Calculated properties

Formula  Space group  Functional  Remark  Enthalpy of formation [eV atom⁻¹]
CrNb2Ta2N5  I4mm  OFR2  not the ground state; doubtful: it includes the strain energy of another functional's geometry  -1.09
Al2PdPt2Zr3Mg  Amm2  PBEsol  -  -0.86
In8Ag4La  C2/m  PET-MAD-S 1.6 (machine-learned potential)  -  -0.23
Cs2SrSe2O8  R-3m  PBEsol  -  -1.62
Mo2O3  R-3c  TM  doubtful: it includes the strain energy of another functional's geometry  -1.77
NiSrS2O  Cmcm  PBEsol  -  -1.19
In2IrCa  Cmcm  GAM  doubtful: it includes the strain energy of another functional's geometry  -0.11
Fe6Pd8CoNi  Cmmm  HSE06  doubtful: it includes the strain energy of another functional's geometry  -0.33
La4CaN4  I4/m  r²SCAN+SOC  doubtful: it includes the strain energy of another functional's geometry  -1.31
V4Li2Na2SeS7  Cm  r²SCAN+D3(BJ)  doubtful: it includes the strain energy of another functional's geometry  -1.32
ZnSrO2  Cmcm  MS1  -  -2.14
Sr6ZnBi2  P-62m  r2SCAN  -  -0.64